Computed values

a vertical PtTeS/WTeS heterostructure of monolayers was studied in HSE06 with r²SCAN's spin-orbit shift, where its calculated lower sheet's gap equals 1.649 eV and its calculated upper sheet's gap equals 1.230 eV.
Ta$_{3}$S$_{2}$(010) on a NbGa$_{3}$(001) substrate was studied in r²SCAN+rVV10, where its work of separation equals 0.83 J/m², its shortest distance across equals 2.45 Å and its contact potential equals 0.54 eV.
the interface of Hg$_{0.0625}$Zn$_{0.75}$Cd$_{0.1875}$Se with Zn$_{0.8125}$Cd$_{0.1875}$S$_{0.5625}$Se$_{0.4375}$ grown on GaAs(001) was studied in HSE06 + spin-orbit coupling, where its electron barrier from the first layer into the second equals 0.247 eV, its hole barrier from the first layer into the second equals 0.387 eV, its calculated first layer's gap equals 1.826 eV and its calculated second layer's gap equals 2.460 eV.
Within r²SCAN+rVV10, NiGe(001) on a 4H SiC(11-20) substrate is found to have a shortest distance across of 1.99 Å and an interface dipole of -0.12 eV.
Within HSE06 + spin-orbit coupling, the interface of InAsP (P content 87.5%) with InGaP (In content 93.75%) grown on InP(001) is found to have an electron barrier from the first layer into the second of 0.060 eV, a hole barrier from the first layer into the second of 0.071 eV, a calculated first layer's gap of 1.234 eV and a calculated second layer's gap of 1.365 eV.
Within r²SCAN+rVV10, Fm-3m ThN(100) on Pbca HfO2(010) is found to have a shortest distance across of 2.50 Å and an interface dipole of -1.55 eV.
Within r²SCAN+rVV10 with HSE06 band edges, a film of Li$_{3}$NbO$_{4}$(100) on monoclinic Ga$_{2}$O$_{3}$(100) is found to have a valence offset (film less substrate) of -0.19 eV and a conduction offset (film less substrate) of 1.13 eV.
Within r²SCAN+rVV10 with HSE06 band edges, F-43m CdSe(110) on F-43m AlSb(110) (remark: this method missed its lab check) is found to have a conduction offset (film less substrate) of -1.28 eV.
Within r²SCAN+rVV10, La$_{2}$SiO$_{5}$(010) on a BaZnF$_{4}$(010) substrate is found to have a work of separation of 0.85 J/m², a shortest distance across of 1.93 Å and an interface dipole of -0.15 eV.
Within r²SCAN+rVV10, BaTe$_{2}$(112) on an AgScSe$_{2}$(10-10) substrate is found to have a work of separation of 0.90 J/m², a shortest distance across of 2.84 Å and an interface dipole of -1.74 eV.
a film of ZnGeAs$_{2}$(101) on ZnSnAs$_{2}$(101), coincidence cell 2 was studied in r²SCAN+rVV10 (remark: not checked against measurements), where its valence offset (film less substrate) equals 0.00 eV and its conduction offset (film less substrate) equals 0.32 eV.
Within r²SCAN+rVV10, the HfO$_{2}$(100) (polar orthorhombic hafnia structure)/Ni(001) interface (remark: this method failed a lab check: a work of adhesion's change between two substrates) is found to have a work of separation of 1.78 J/m², a work of adhesion (at most twice the metal's surface energy) of 1.78 J/m² and a contact angle of 113 degrees.